Simulation summary

RPBE//rev-vdW-DF2 predicts that scission of a ring bond in cyclo[C(C)CCHCHCH]*, yielding CCHCHCHCC*, on Ru(0001) (remark: not checked against measurements) has a Δ_rE for separately adsorbed species of -0.47 eV.